Simulation summary

r²SCAN+rVV10 predicts that the reaction Hf(NEtMe)4 → C12H31HfN4* + H* (by C-H scission; Hf(NEtMe)4 = tetrakis(ethylmethylamido)hafnium) at a full inhibitor layer of acetic acid (bound by AcOH → C2H3O2* + ½ H2; 7.6 per nm²), less one molecule per cell, on bare Ru(0001) (1.57 nm² cell) has a d<sub>TS</sub>(C–H), reacting atoms of 1.68 angstrom, a d<sub>TS</sub>(H–Ru), reacting atoms of 1.71 angstrom and a d<sub>TS</sub>(C–Ru), reacting atoms of 2.28 angstrom.
r²SCAN+rVV10 gives the reaction Hf(NMe2)4 → C8H23HfN4* + H* (by C-H scission; Hf(NMe2)4 = tetrakis(dimethylamido)hafnium) at a full inhibitor layer of pyridine (bound by pyridine → C5H4N* + ½ H2; 4.7 per nm²), less one molecule per cell, on clean (110) facet of W (simulation cell cross-section 1.48 nm²) (remark: the inhibitors move aside, over an unknown barrier) a d<sub>TS</sub>(C–H), reacting atoms of 1.66 angstrom, a d<sub>TS</sub>(H–W), reacting atoms of 1.82 angstrom and a d<sub>TS</sub>(C–W), reacting atoms of 2.65 angstrom.
r²SCAN+rVV10 gives the reaction Ru(EtCp)2 → C14H17Ru* + H* (by C-H scission; Ru(EtCp)2 = bis(ethylcyclopentadienyl)ruthenium) at a full inhibitor layer of 2,2,6,6-tetramethyl-3,5-heptanedione (enol) (bound by Hthd → C11H19O2* + ½ H2; 1.3 per nm²), less one molecule per cell, on clean (111) facet of Cu (simulation cell cross-section 1.48 nm²) (remark: an unconfirmed saddle; the inhibitors move aside, over an unknown barrier) a d<sub>TS</sub>(C–H), reacting atoms of 1.68 angstrom, a d<sub>TS</sub>(H–Cu), reacting atoms of 1.66 angstrom and a d<sub>TS</sub>(C–Cu), reacting atoms of 2.06 angstrom.